Calculated properties

compound  theory  remark  stretched Mo-O bond length in the TS geometry (bond breaking) [Å]  net atomic Bader charges summed over the adsorbate in the transition state [e]  zero-point energy contribution to the forward activation barrier [eV]
MoOBr2(ads) → MoBr2(ads) + O(ads) on the Mo(110) surface  rev-vdW-DF2  the saddle has no imaginary mode on a rigid slab; the barrier may be too low, as DFT didn't follow the whole path  2.46  -1.73  0.00